DFT results

diffusion of the Si self-interstitial along the Σ11 (113)[1-10] symmetric tilt grain boundary in fluorite NiSi2 / DFT-r2SCAN (remark: not checked against measurements; the defect's lowest form includes an antisite, and might come apart) / E_seg relative to the same defect in bulk NiSi₂ (negative = bound) -3.46 eV